[r2SCAN meta-GGA] CaLaCo4B4 (P4/mmm), dilute O solute on B's site: ΔH_sol at saturation = 4.44 eV, relaxation volume ΔV_rel = -3.9 Å³ per solute atom
[r2SCAN meta-GGA] Mn3Al10 (P63/mmc), dilute La solute (remark: it replaces Al): ΔH_sol at saturation = 2.71 eV, relaxation volume ΔV_rel = 23.5 Å³ per solute atom
[r2SCAN meta-GGA] epsilon1-Cu3Ge (Pmmn), dilute As solute (remark: it replaces Ge): ΔH_sol at saturation = 0.31 eV, relaxation volume ΔV_rel = 1.8 Å³ per solute atom
[r2SCAN meta-GGA] Ge₂Rh₂Th (No. 139), dilute Sn impurity (remark: it replaces Ge): ΔH_sol at saturation = 0.54 eV, relaxation volume ΔV_rel = 8.3 Å³ per solute atom
[r2SCAN meta-GGA] L10 MnPd (No. 123), dilute Ba impurity (remark: it replaces Mn): ΔH_sol at saturation = 3.73 eV, relaxation volume ΔV_rel = 23.7 Å³ per solute atom
[r2SCAN meta-GGA] Zr2TaRu5Si2 (P4/mbm), dilute W solute (remark: it replaces Ta): ΔH_sol at saturation = 0.61 eV, relaxation volume ΔV_rel = -1.4 Å³ per solute atom
[r2SCAN meta-GGA] L10 FePt (P4/mmm), dilute Mg solute (remark: it replaces Fe): ΔH_sol at saturation = 0.28 eV, relaxation volume ΔV_rel = 3.1 Å³ per solute atom
[r2SCAN meta-GGA] cubic Al₃Ti, dilute Zr impurity (remark: it replaces Ti): ΔH_sol at saturation = 0.21 eV, relaxation volume ΔV_rel = 6.7 Å³ per solute atom
[r2SCAN meta-GGA] YNi4As2 (P42/mnm), dilute Ir solute (remark: it replaces Ni): ΔH_sol at saturation = 0.21 eV, relaxation volume ΔV_rel = 4.9 Å³ per solute atom
[r2SCAN meta-GGA] YbPdIn2 (Cmcm), dilute Si solute (remark: it replaces In): ΔH_sol at saturation = 0.64 eV, relaxation volume ΔV_rel = -9.4 Å³ per solute atom
[r2SCAN meta-GGA] Sc5Ge4 (Pnma), dilute Sn solute (remark: it replaces Ge): ΔH_sol at saturation = 0.19 eV, relaxation volume ΔV_rel = 7.7 Å³ per solute atom
[r2SCAN meta-GGA] Mg₂Pt (No. 140), dilute Al impurity (remark: it replaces Mg): ΔH_sol at saturation = 0.56 eV, relaxation volume ΔV_rel = -4.5 Å³ per solute atom